Computed values

Ga₃In₂P₄Sb (space group Cm, No. 8), [010] axis strained uniaxially by +1.2% | PBEsol | effective mass of electrons 0.06 mₑ
Li₄BaP₂ (space group R3̄m, No. 166) | PBEsol | effective mass of electrons 0.41 mₑ
C7H3F2As (space group P21/m) | HSE06+D3 | effective mass of electrons 2.93 mₑ
Cd₆K₃Rb₃AsP₅ (space group P31m, No. 157) | r2SCAN | effective mass of electrons 0.07 mₑ
SnMgO₂ (space group Pmmn, No. 59) | r2SCAN | effective mass of electrons 0.51 mₑ
AlLiSiGeO₆ (space group P2, No. 3), biaxial ε_∥ = +1%, (010) plane | TASK | effective mass of electrons 0.61 mₑ
WMoO6, sheet, +1.6% biaxial strain in its plane | r2SCAN | effective mass of electrons 0.67 mₑ
K₂O (space group P4₂/mnm, No. 136) | rev-vdW-DF2 | effective mass of electrons 0.35 mₑ
ReO3-type WO₃, external pressure of 10 GPa | MN12-SX (remark: doubtful) | effective mass of electrons 0.27 mₑ; vs observed: WO3 (P21/c) at ambient pressure: electron mass = 0.9 m_e (298 K, approximate value)
CdMgC₂N₄ (space group R3̄m, No. 166) | HSE06 | effective mass of electrons 0.81 mₑ
Cd₂Pb₂S₃Te (space group R3m, No. 160) | PBEsol | effective mass of electrons 0.66 mₑ
Ga₄InLiSe₈ (space group P4̄2m, No. 111) | PBEsol | effective mass of electrons 0.12 mₑ
CdMgNa₂F₆ (space group R3, No. 146) | r2SCAN | effective mass of electrons 0.72 mₑ
AgYTeSe (space group P2/m, No. 10) | PBEsol (remark: doubtful: the gap is so narrow that the bands may be inverted) | effective mass of electrons 0.23 mₑ
SO₃ (space group P4̄2₁c, No. 114) | r2SCAN+D3(BJ) | effective mass of electrons 0.78 mₑ
Ge₂H₄O₂SSe (space group Pc, No. 7), external pressure of 2 GPa | r2SCAN+D3(BJ)-ATM | effective mass of electrons 0.80 mₑ
C₁₀H₂I₂O₂S₂ (space group P2₁/c, No. 14) | HSE12 | effective mass of electrons 2.73 mₑ
Al2Si4S11 (space group P-1) | HSE06+D3 | effective mass of electrons 1.38 mₑ
Zn₇MgSe₈ (space group I4̄2m, No. 121) | PBEsol | effective mass of electrons 0.10 mₑ
Ba2ZnO3 (space group P-3m1) | WC | effective mass of electrons 0.35 mₑ
SnZrHf₂S₈ (space group P1, No. 1) | r2SCAN+D3(BJ) | effective mass of electrons 0.44 mₑ
AlRbSe₂O₈ (space group P3̄m1, No. 164), external pressure of 8 GPa | TASK | effective mass of electrons 0.59 mₑ
Pb₅GeO₈ (space group P1̄, No. 2), ε_biax = +2% in the (001) plane, all other strains zero | r2SCAN+rVV10 (remark: doubtful) | effective mass of electrons 1.48 mₑ
Zn₄MgSSe₄ (space group R3m, No. 160), biaxial ε_∥ = -0.75%, (101̄0) plane | r2SCAN | effective mass of electrons 0.16 mₑ
Sr2ScAuO6 (space group Fm-3m), at 6 GPa | mTASK (remark: doubtful) | effective mass of electrons 0.45 mₑ
C₆H₄BCl₃N₂Se (space group C2/m, No. 12) | HSE06+D3(BJ) | effective mass of electrons 2.55 mₑ
PdCs₂Se₂ (space group Immm, No. 71) | r2SCAN | effective mass of electrons 1.00 mₑ
As₂S₂Se (space group R3̄m, No. 166), ε_biax = +1.5% in the (0001) plane, all other strains zero | rev-vdW-DF2 | effective mass of electrons 0.16 mₑ
SnLi₂GeTe₄ (space group Cm, No. 8) | SCAN+rVV10 | effective mass of electrons 0.42 mₑ
CaBi2O6 (space group P-31m) | PBEsol | effective mass of electrons 0.33 mₑ
C₁₀H₁₂N₄O₅S (space group P1, No. 1) | rVV10 (remark: doubtful) | effective mass of electrons 8.69 mₑ
PH₄Br (space group P4/nmm, No. 129) | LDA | effective mass of electrons 0.37 mₑ